Computed values

* Mg2 Sc1 in P63/mmc: r2SCAN theoretical density 2.22 g/cm3, energy above the convex hull of competing phases 40 meV/atom, cohesive energy (E_coh) 2.48 eV/atom, density of states at the Fermi level 1.06 per eV per atom